First-principles data

OH-terminated amorphous SiO2 (4.1 OH nm⁻²), reaction O-[C6H15Si]* + Ru(EtCp)2 → O-Ru(EtCp)* + [C6H15Si]EtCp (Ru(EtCp)2 = bis(ethylcyclopentadienyl)ruthenium) at a full inhibitor layer of butyl(dimethylamino)dimethylsilane (bound by SiMe2(nBu)(NMe2) + H* → SiC6H15* + C2H7N; 2.1 per nm²), less one molecule per cell,, 1.45 nm² cell, gas at 10 Pa by transition-state theory on r²SCAN+rVV10 (remark: not checked against measurements; a higher saddle may lie on the way; from a constrained structure, not a true saddle; one patch of a glass that a learned potential made; the slab has a lower form; with estimated vibrations) -> log10 of the net rate per site in s⁻¹, ignoring competing reactions (150 °C) -39.5, log10 of the net rate per site in s⁻¹, ignoring competing reactions (250 °C) -32.4, log10 of the net rate per site in s⁻¹, ignoring competing reactions (350 °C) -27.6